r2SCAN gives a (201)-oriented surface of Co2ScO2(BO3) in Pbam an ionization potential of 4.50 eV.
r²SCANh predicts that Sr7Pb2Ta2N6 in C2 has a formation energy of -1.12 eV per atom.
r2SCAN gives Y3NiPd in Pnnm (remark: the magnetic order is undecided) a net magnetic moment of 0.06 μB per atom.
RPBE predicts that PdAg4Au7 in P3m1 (remark: on (0001)) has a potential of zero charge in RPBE of 0.04 V and a double layer's capacitance in RPBE of 14.7 μF/cm².
r²SCAN+rVV10 predicts that scheelite-type SrWO4 has a volume of 14.4 Å³ per atom.
r2SCAN predicts that LiF in Fm-3m has a density of 2.71 g/cm³, an energy above competing phases of -764 meV/atom and a cohesive energy of 4.40 eV/atom. Experiment gives it a density of 2.638 g/cm³ (halite type, X-ray density) and a cohesive energy of 4.26 eV per atom (NaCl structure).
HSE06 gives Mg3GeS4 in Cmmm a computed least direct gap of 2.79 eV and a computed band gap with spin-orbit coupling of 2.27 eV.
r2SCAN predicts that c-Zr3N4 has a mean surface energy of the equilibrium shape of 2.00 J/m², a flatness of the equilibrium shape of 1, an elongation of the equilibrium shape of 1, a sphericity of the equilibrium shape of 0.98 and a formation energy of a 5 nm particle of -1.576 eV per atom.
r²SCANh predicts that Li3Pr4ScMo8O32 in C2 has a density of 5.18 g/cm³ and an energy above competing phases of 52 meV/atom.
r2SCAN predicts that ordered Ta1.5Nb0.5Ni(110) in Fmm2 (no spin) has a surface energy of 2.83 J/m².
r2SCAN gives GeMoSi2Te3O2F16 in C2 an electronic permittivity by r2SCAN of 3.03.
r2SCAN predicts that KBiO2 in C2/c has a mean surface energy of the equilibrium shape of 0.30 J/m², a share of the equilibrium shape on its main form of face of 31 %, a flatness of the equilibrium shape of 1.51, an elongation of the equilibrium shape of 1.3, a sphericity of the equilibrium shape of 0.86 and a formation energy of a 5 nm particle of -1.446 eV per atom.